Calculated properties

* (331)-oriented MgAgAs-type hafnium nickel tin surface, spin-unpolarized: r²SCAN+rVV10 (remark: may be polar) specific surface energy 2.42 J/m²
* MnSiF$_6$ (manganese fluorosilicate) in R$\bar{3}$, #148, (01$\bar{1}$5) surface: r²SCAN+U specific surface energy 0.60 J/m²
* (10$\bar{1}$1)-oriented Fe3 Sn2 surface in R$\bar{3}$m, #166: PBEsol specific surface energy 1.32 J/m²
* (211)-oriented As2 Ni4 Y1 surface in P4$_2$/mnm, #136, spin-unpolarized: r2SCAN specific surface energy 1.40 J/m²
* (021)-oriented Co2 Ga3 La3 surface in Cmcm, #63: r2SCAN specific surface energy 0.96 J/m²
* (001)-oriented Au5 Cu2 surface in C2/c, #15: r2SCAN specific surface energy 1.03 J/m²
* (102)-oriented Ag1 Al1 S4 Zn2 surface in I$\bar{4}$2m, #121: r2SCAN specific surface energy 0.56 J/m²
* Ga8O5(BO4)(BO3)3 in Cm, (10-1) surface: r2SCAN specific surface energy 1.01 J/m²
* (112)-oriented chalcopyrite CdSnSb$_2$ surface: r²SCAN+rVV10 specific surface energy 0.61 J/m²
* Sc3Ag4Al4 in Immm, (001) surface: r2SCAN specific surface energy 1.35 J/m²
* (001)-oriented orthorhombic calcium zirconate surface in Pnma, #62: r2SCAN specific surface energy 1.31 J/m²
* (112)-oriented Al1 Fe5 Mn2 surface in I4/mmm, #139: r2SCAN specific surface energy 2.34 J/m²
* (10$\bar{1}$3)-oriented Fe3 Mn1 Ti2 surface in P6$_3$/mmc, #194: r2SCAN specific surface energy 2.39 J/m²
* (10$\bar{1}$0)-oriented Fe8 Ga1 Ta3 surface in P3m1, #156: r2SCAN specific surface energy 2.56 J/m²
* (310)-oriented B12 H12 Li2 surface in Fm$\bar{3}$, #202: r2SCAN (remark: perhaps lowered by a distortion) specific surface energy 0.04 J/m²
* Rb2Au5In3 in Ibam, (021) surface: r2SCAN specific surface energy 0.44 J/m²
* (12$\bar{3}$2)-oriented Al1 Fe3 Ho2 surface in R$\bar{3}$m, #166: r2SCAN specific surface energy 1.66 J/m²
* Rb2CN2 in C2/m, (001) surface: r2SCAN specific surface energy 0.22 J/m²
* (10$\bar{1}$4)-oriented Al1 Fe1 H6 Li1 surface in R3, #146, spin-unpolarized: r2SCAN specific surface energy 0.09 J/m²
* (110)-oriented Ca5 Ga2 Sb6 surface in Pbam, #55: r²SCAN+rVV10 specific surface energy 0.69 J/m²
* Ti4Ni4Ge7 in I4/mmm, (101) surface, no spin: r2SCAN specific surface energy 1.51 J/m²
* (110)-oriented Cu1 Ga1 Hg2 S4 surface in I$\bar{4}$2m, #121: r2SCAN specific surface energy 0.37 J/m²
* (213)-oriented Be1 Fe1 Pt2 surface in I4/mmm, #139: r2SCAN specific surface energy 1.91 J/m²
* (010)-oriented Mn2 Pd3 Sn1 surface in C2/m, #12: r2SCAN specific surface energy 1.26 J/m²